Computed values

baddeleyite-type HfO2, complex formed by hafnium-site lutetium and hafnium-site zirconium, charge 0, spin 1/2, about C1 symmetry, nucleus: O with 2 Hf at 2.11 to 2.21 Å and 1 Lu at 2.25 Å, with the most spin | DFT-HSE06 | ¹⁷O A_iso -43.7 MHz | anisotropic ¹⁷O hyperfine coupling constant b (A∥ = a + 2b) -120 MHz | C_Q(¹⁷O) -14.3 MHz | asymmetry parameter η 0.09 | ∫(ρ↑ − ρ↓) dV over the atom's Voronoi cell 0.803 electrons | atomic s spin population ρ_s (PAW sphere) 0.011 electrons